HSE06 at r2SCAN's lattice gives interstitial C next to interstitial C in 4H-SiC (space group P63mc) (4H polytype, charge 0, Cs symmetry) a length of the defect's shortest C-C bond of 1.350 Å.

ωB97X-D3(BJ) gives the product complex of the gas-phase silylation Mo(CH2CHCH2)Cp(CO)2 + Si2H6 → Mo(SiH3)Cp(CO)2 + SiH3CH2CHCH2 (singlet spin state) an entropy with respect to the infinitely separated reactants (298 K, 1 bar) of -175.4 J/(mol K), a C–Si bond length for the shorter additional bond between the two reactants of 2.54 Å, a Mayer bond order of the shorter additional C-Si bond between the two reactants of 0.13, a carbon–silicon interatomic distance (longer additional reactant–reactant bond) of 2.89 Å, a C–Si Mayer bond order (longer extra bond linking the reactants) of 0.12 and a Σq_Hirshfeld (atoms of reactant 1) of 0.06 e.

ωB97M-V//ωB97X-D3(BJ) gives the gas-phase dissociative electron attachment e⁻ + Ta(NtBu)(NMe2) → Ta(NMe2) + NtBu⁻ (remark: not checked against measurements) a thermochemical reaction threshold ΔE(0 K) of 5.49 eV.

B2GP-PLYP-D3(BJ)//ωB97X-D3(BJ) gives the gas-phase dissociative ionization e⁻ + GaCl(NEtMe) → GaCl + NEtMe⁺ (rearranged) + 2 e⁻ (remark: not checked against measurements) a thermochemical reaction threshold ΔE(0 K) of 6.08 eV.

rev-vdW-DF2 predicts that H2O(ads) on RhAl(110) with Al/Rh termination has a ΔZPE_ads of 0.07 eV, a Bader charge on the adsorbate (net) of -0.10 e, a ΔΦ_ads at an area of 1.01 nm² per adsorbate of -0.57 eV and a top harmonic vibrational frequency of the adsorbed species of 3581 1/cm.

rev-vdW-DF2//r2SCAN+rVV10 gives the reaction SiH(NMe2)3 → Si(NMe2)3* + H* (SiH(NMe2)3 = tris(dimethylamino)silane) at a full inhibitor layer of aniline (bound by aniline → C6H6N* + ½ H2; 2.0 per nm²), less one molecule per cell, on clean (110) facet of W (1.48 nm² of surface per supercell) (remark: not checked against measurements) a reaction energy before product desorption, relative to the separated reactants of -2.47 eV.

r2SCAN+rVV10 predicts that tetrakis(dimethylamido)hafnium adsorbed on a full inhibitor layer of 3-hexyne (bound by hexyne + H* → C6H11*; 2.8 per nm²), less one molecule per cell, on Cu2O(100) with 5.6 bridging OH per nm² (a model of copper's native oxide) (1.43 nm² cell) (remark: not checked against measurements) has an adsorption energy of the intact molecule, negative when bound of -0.85 eV.

rev-vdW-DF2 gives CH3N(CH)CH3* → CH3N(C)CH3* + H* on Cu(111) (remark: not checked against measurements) a reaction energy E_rxn, non-interacting separate adsorbates of -0.04 eV.

r2SCAN+rVV10 predicts that wz-Al0.67Sc0.33N with a cation-site Y concentration of 8.33% (ε = +3% (biaxial), (0001) film, Al28Sc16Y4N48 SQS supercell, collective wurtzite-to-wurtzite inversion via the layered-hexagonal geometry) (remark: not checked against measurements) has a transition-state energy for polarization switching, relative to the initial polar state of 76.4 meV per formula unit and an E_reversed − E_initial (dopants fixed in place) of 2.9 meV per formula unit.

ωB97M-V//ωB97X-D3(BJ) predicts that dissociative electron attachment to gas-phase BHF2 yielding BHF⁻ + F (remark: not checked against measurements) has a thermochemical reaction threshold ΔE(0 K) of 7.06 eV.

r2SCAN+rVV10 with HSE06 band edges gives a Ti substitutional on Cd (TiCd) in wurtzite cadmium(II) sulfide (space group P63mc, No. 186) (remark: this method missed its lab check on levels) a 0–0 transition energy for hole capture starting from charge state +1 of 1.12 eV, a reorganisation energy λ for hole capture by a centre of charge +1 of 0.39 eV, an average phonon energy ⟨ħω⟩ for hole trapping at a defect of charge +1 of 37 meV, a Huang–Rhys factor S (lower bound, hole capture, q = +1) of 10.5, a classical activation energy for non-radiative capture of a hole by the defect with charge +1 of 0.34 eV and an emission linewidth at 300 K for hole capture by the +1 charge state of 0.36 eV.

HSE06 on r2SCAN geometries gives a Zn atom (bonded to 4 O at 1.95 to 2.07 Å) in amorphous InGaZnO4 cooled from the melt at 270 K/ps (quenched sample no. 5, free of defects) (remark: such values missed their lab check; a learned potential made the glass) a ⁶⁷Zn NQCC (C_Q) of 21.2 MHz.

HSE predicts that the F interstitial (F_i) in low quartz (silicon dioxide) (charge 0, spin 1/2, about C1 symmetry, nucleus: O with 2 Si at 1.68 to 2.04 Å, with the most spin) has a ¹⁷O HFC principal value A_ii (lowest in magnitude) of 73.9 MHz, a principal component of A(¹⁷O) with the second-largest magnitude of 75.0 MHz, a ¹⁷O principal hyperfine coupling constant (largest in magnitude) of -303 MHz and an A_iso^core(¹⁷O) of 106 MHz.

GGA-PBEsol gives manganese at the coincidence interface joining Cu(111) to bcc Ta(110) (A = 0.78 nm² per solute, coincidence lattice of 14:10 surface meshes, azimuthal rotation 10.2°, Ta strained by 3.1% and -2.7%) (remark: the same calculation in r2SCAN missed its lab check; an idealized interface, with no sites tried inside the Ta; the conductor would break within itself first) a free-surface minus interface segregation energy per solute atom (Rice-Wang, negative = embrittling), with the solute on the Cu fracture surface of 0.28 eV.

LAK ΔSCF on r2SCAN geometries predicts that an O atom (neighbours Zn at 1.96 Å (which has 4 O), In at 2.05 Å (4 O), In at 2.14 Å (5 O); 2.45 Å from the defect) at an O vacancy (charge +2; the missing O was bonded to 2 In and 1 Ga; nearest metals In at 2.2 Å, Ga at 2.5 Å, In at 2.5 Å, Zn at 3.4 Å and In at 3.9 Å) in In-Ga-Zn oxide (amorphous, 1:1:2 metal atomic ratio) (remark: not checked against measurements; a learned potential made the glass; includes a lasting rearrangement of the glass; without the cell's charged background, about 0.2 eV higher per unit of positive charge) has an O 1s core-level shift (CLS) from the mean O binding energy in the pristine film of -0.50 eV.

rev-vdW-DF2//r2SCAN+rVV10 predicts that adsorption structure of CF3COOH on bare, non-hydroxylated m-WO3(001) (not dissociated, surface concentration 0.92E14 cm-2) (remark: not checked against measurements) has an electronic adsorption energy ΔE_ads, exothermic negative of -1.05 eV.

transition-state theory on ωB97M-V//PBE0-D3(BJ) gives the gas-phase reaction Ti(OiPr)4 → TiH(OiPr)3 + Me2CO (remark: not checked against measurements; the saddle lies below the separated products) a decadic logarithm of k∞ in s⁻¹ at a temperature of 200 °C of -7.2, a decadic logarithm of k∞ in s⁻¹ at a temperature of 300 °C of -3.5 and a decadic logarithm of k∞ in s⁻¹ at a temperature of 400 °C of -0.9.

r2SCAN + transition-state theory with a kT/h prefactor predicts that a Si dangling bond (backed by two Si and one Ge, a model of the Pb1 centre) near the interface of SiO2 on biaxially strained Si0.75Ge0.25(001) (in-plane lattice constant of Si) (1.0 Å into the Si0.75Ge0.25 from interface 1, total charge 0, reaction: Si-H + H2O → Si-OH + H2) (remark: one path at one site in one model; the products have a lower arrangement; not checked against measurements) has a log10 k_−1 (k_−1 in s⁻¹, reverse step, ZPE-corrected) at 125 °C of -5.4 and a log10 k_−1 (k_−1 in s⁻¹, reverse step, ZPE-corrected) at 400 °C of 2.3.

r2SCAN on r2SCAN+rVV10 geometries gives an F atom (bonded to W) of intact adsorbed WF6 on surface-hydroxylated (0001) α-Al2O3 (areal density of bridging OH = 15.3 nm⁻²) (adsorbed at an areal density of 0.73/nm²) (remark: a bond of the surface opens) a ground-state QTAIM charge of F of -0.57 e.

transition-state theory on optB88-vdW//r2SCAN+rVV10 gives the reaction O-H* + Ru(tmm)(CO)3 → O-Ru(CO)3(tmm·H)* (Ru(tmm)(CO)3 = tricarbonyl(trimethylenemethane)ruthenium) at a full inhibitor layer of butanethiol (bound by BuSH + OH* → C4H9S* + H2O; 3.0 per nm²), less one molecule per cell, on hydroxylated monoclinic ZrO2 (-111) surface with a bridging OH density of 4.5 nm⁻² (lateral cell area 1.33 nm², under 10 Pa of gas) (remark: not checked against measurements; an unconfirmed saddle; with estimated vibrations) a log10[k(250 °C)/s⁻¹] for the adsorbed precursor state reacting of -1.3.

RPBE on r2SCAN+rVV10 geometries predicts that single Cd atom on freestanding 1H-WS2 monolayer with one S vacancy in the top S layer (remark: the same calculation in r2SCAN+rVV10 missed its lab check) has an E_sheet + E_free atom − E_sheet+atom at the most stable site of -0.80 eV, an energy of the transition state for crossing the sheet, with the free atom as zero of 7.68 eV, a ΔE_min (ref. adatom on pristine sheet) of 0.65 eV and an E_TS for penetration vs. adatom on the pristine sheet of 7.53 eV.

ωB97X-D3(BJ) gives gaseous AlMe(O2CH)⁺ (singlet, cation of: (formato)(methyl)aluminium) an Al–C distance (center to ligand) of 1.896 Å, an Al–O distance (center to ligand) of 1.840 Å, an angle between the Al–C and Al–O bonds of 144 ° and an O–Al–O angle of 72 °.

optB88-vdW//r2SCAN+rVV10 predicts that tris(dimethylamino)silane adsorbed on bare Ru(0001) (1.01 nm² cell) (remark: not checked against measurements) has an adsorption energy of the intact molecule, negative when bound of -1.58 eV.

r2SCAN ΔSCF on r2SCAN+rVV10 geometries predicts that a surface Rh atom (bonded to 9 Rh, and to Ta of the adsorbate; 0.1 Å above the adsorbate-free surface's top heavy atom) beside intact adsorbed Ta(NMe2)5 on uncovered (111) face of rhodium (adsorbed at an areal density of 1.01/nm²) (remark: its lab check passed, but had no case like this; at best metastable, as a reacted form is lower) has a Rh 3d5/2 BE (vs. E_F, one-point calibration to experiment) of 306.84 eV, an E_B(Rh 3d5/2) − E_B(substrate Rh 3d5/2) of -0.38 eV, a Rh 3d5/2 CLS in the initial-state approximation, relative to the substrate peak of -0.58 eV and a final-state term of ΔE_B(Rh 3d5/2) relative to the substrate peak of 0.20 eV.